Computed values

DFT (r2SCAN) predicts that the (100) HfNb₃N₄ surface (Imm2, no. 44) (4.5 Å thick layer) has a density of states within about 0.2 eV of the Fermi level of 0.616 states/eV per atom.

DFT (r2SCAN) predicts that Co substituting for Si (site 4 of 6) in SiGe (Cm, no. 8) (doped with 16.7% cobalt) (remark: doubtful: the moment doesn't fit the electron count, so bands are partly filled on this k-mesh) has a calculated gap between filled and empty levels of 0.000 eV.

PBEsol+D3(BJ) gives a sheet of BiSbTe₃ (R3m, no. 160) (number of layers: 2) a mean electron mass of 0.08 m_e.

DFT-PBE predicts that the (110) TaNi₂ surface (I4/mmm, no. 139) (6.7 Å thick layer) has a density of states within about 0.2 eV of the Fermi level of 0.675 states/eV per atom.

DFT (LDA) predicts that a sheet of 1T-PtSe2 (P-3m1) (1 layer) (remark: doubtful: it includes the strain energy of another functional's geometry) has an energy of formation of -0.32 eV/atom.

DFT-PBEsol predicts that the (100) CaC2-type LuC₂ surface (5.3 Å thick layer) has a calculated band gap of 0.00 eV. In the lab, bulk LuC2 (I4/mmm) shows a band gap of 0 eV (a metal, no gap).

DFT-PBEsol predicts that the (001) wolframite-type MnWO₄ surface (5.0 Å thick layer) has a surface energy of 0.86 J/m2.

DFT (LDA) gives the neutral O self-interstitial in stishovite (SiO₂) (periodic cell with 24 atoms) a largest shift of a host atom of 0.785 Å.

DFT-PBE gives RuPdSi4 (R-3m) an energy of formation of -0.27 eV/atom.

DFT-PBE predicts that a (101) film of NiCu (film thickness ~8 Å, {111}-oriented with respect to the parent cubic axes, Al in place of the outermost Cu) has a density of states within about 0.2 eV of the Fermi level of 0.652 states/eV per atom.

DFT-PBEsol predicts that Al8C4SO3 (R3m) (remark: doubtful) has a volume of 13.0 Å³/atom.

rigid-ion Morse (force field) gives SnGe₂O₆ (C2/c, no. 15) a volume of 13.7 Å³/atom.